Computed values

Mn3 Te4 Zn1 in R3m, no. 160 by SevenNet-0 (machine-learned potential) (remark: not the ground state) -> bulk modulus K 39 GPa
Al1 O4 Sc1 Zn1 in R3m, no. 160 by MACE-MPA-0 (machine-learned potential) -> bulk modulus K 171 GPa
Ni3Ga2Zn in P-3m1 by HSE06 -> bulk modulus K 164 GPa
Ca1 Co2 Pb1 Si1 in I4mm, no. 107 by PBEsol -> bulk modulus K 87 GPa
GaBiO4 in Cmmm by r2SCAN -> bulk modulus K 184 GPa
Hf1 In3 Ta2 Ti6 in Cmmm, no. 65 by PET-OMat-S (machine-learned potential) -> bulk modulus K 106 GPa
Ga3 La2 Sr1 in P4/mmm, no. 123 by HSE06 -> bulk modulus K 46 GPa
Hg1 Li2 Se1 Sn1 Te3 in Cm, no. 8 by MACE-MPA-0 (machine-learned potential) -> bulk modulus K 23 GPa
Be2 Cd1 Se4 Zn1 in Amm2, no. 38 by PET-MAD-S 1.6 (machine-learned potential) -> bulk modulus K 63 GPa
P1 S1 Sc2 in P4/mmm, no. 123 by PET-OMAD-S (machine-learned potential) -> bulk modulus K 104 GPa
Au2 Hf1 Nb2 Ta3 in I4mm, no. 107 by PBEsol -> bulk modulus K 189 GPa
CsAuCdSe2 in Cmme by PBEsol -> bulk modulus K 20 GPa
H1 Li1 S1 Zn1 in R-3m, no. 166 by PBEsol -> bulk modulus K 42 GPa
K2AlF6 in P-3m1 by PBEsol -> bulk modulus K 29 GPa
ordered AlSe0.5S0.5 in R3m, no. 160 by rev-vdW-DF2 -> bulk modulus K 32 GPa
ordered K2S0.5Se0.5 in P4/mmm, no. 123 by PBEsol -> bulk modulus K 19 GPa
Ag1 Sr2 Te4 Y1 in P2/m, no. 10 by SevenNet-l3i5 (machine-learned potential) -> bulk modulus K 38 GPa
Ag3 Mo2 Rh3 in Amm2, no. 38 by PBEsol -> bulk modulus K 198 GPa
Br1 Cl4 I3 N4 in P-1, no. 2 by rVV10 -> bulk modulus K 9 GPa
C1 In1 O1 Y1 in R-3m, no. 166 by MACE-MPA-0 (machine-learned potential) -> bulk modulus K 124 GPa
Ag1 Al1 Se4 Si1 in I-4, no. 82 by PBEsol -> bulk modulus K 36 GPa
Au5 Y1 in P-62m, no. 189 by PET-OMat-S (machine-learned potential) -> bulk modulus K 106 GPa
Cs1 Rh1 S2 in Immm, no. 71 by PET-OMat-S (machine-learned potential) -> bulk modulus K 24 GPa
Mg1 Pb3 Se4 in R-3m, no. 166 by PBEsol -> bulk modulus K 56 GPa